Calculated properties

With WC, we obtain for NaSn₅ [P4̄2₁m] a DOS near E_F (about ±0.4 eV) of 0.248 states/eV per atom.
With PBE, we obtain for Ga₂AlSb₃ [Imm2] a lattice parameter a of 4.413 Å, a lattice parameter b of 13.20 Å, a c-axis lattice parameter of 6.199 Å, a mass density of 4.892 g cm⁻³, a mean nearest-neighbor separation of 2.690 Å and a shortest Ga–neighbor distance in the first coordination shell of 2.688 Å.
Calculations on ordered In₀.₂₅Al₀.₇₅P₀.₂₅As₀.₇₅ [Pm] (-0.8% strain applied along the [001] axis) with PBE+D4 yield a theoretical energy gap of 1.17 eV.
With PET-OMat-S+D3(BJ) (machine-learned potential), we obtain for In3Al3P4As2 [Cm] (+0.8% biaxial strain in the (010) plane) a mean atomic volume of 23.8 Å3/atom.